Calculations on Ca2BiMnO6 [Cmc21] (at 300 K) with r2SCAN+U yield a third-order force as a percentage of the second-order force for classical thermal displacements of 16, a four-phonon scattering as a percentage of all scattering of heat-carrying phonons of 11 and a 100 × κC/(κP + κC) of 18.